Computed values

formula	space group	functional	remark	result	observed
Ni5GaTe2	I4/mmm	r2SCAN+rVV10	metallic, and in good metals electrons carry most of the heat	bulk over shear modulus 1.44; longitudinal sound speed 3.42 km/s; transverse sound speed 2.06 km/s; mean sound speed 2.27 km/s; Debye temperature 268 K; minimum lattice thermal conductivity 0.66 W/(m K)	-
LiGaGeO4	R-3	r²SCAN	-	nearest neighbours (Ge–O) 1.73 Å; nearest neighbours (Ga–O) 1.80 Å; nearest neighbours (Li–O) 1.87 Å	-
MoSe2	P-6m2	r2SCAN+rVV10	-	hole mass (in the ab plane) 0.94 m_e; hole mass (along c) 2.9 m_e	MoSe2 (phase not stated): hole mass = 0.75 m_e (monolayer, spin-resolved, heavier of two spin-split valence bands)
Sm3Ir2Si2	Cmcm	r²SCAN	-	elastic constant (C11) 226 GPa; elastic constant (C12) 79.0 GPa; elastic constant (C13) 97.2 GPa; elastic constant (C22) 179 GPa; elastic constant (C23) 76.1 GPa; elastic constant (C33) 171 GPa	-
La2Ti3O9	C2/m	r2SCAN shifted to the HSE06 gap	-	onset of direct absorption at 1 per μm 3.75 eV; calculated onset above band gap 0.19 eV; onset of direct absorption at 10 per μm 4.43 eV; direct absorption at 589 nm 0.00 per μm; efficiency of an ideal solar cell 0.5 μm thick by direct absorption 0.4 %	-
La3Co4Ge4	C2/m	r²SCAN	-	largest spin moment within a sphere 1.58 μB	-
Mg5Ni3O8	R-3m	r2SCAN+U	-	electron mass (in the ab plane) 4.2 m_e; electron mass (along c) 12 m_e	-
Cu2SiS3	Imm2	GW (G₀W₀@r2SCAN)	-	quasiparticle weight at valence top 0.71; quasiparticle weight at conduction bottom 0.75	-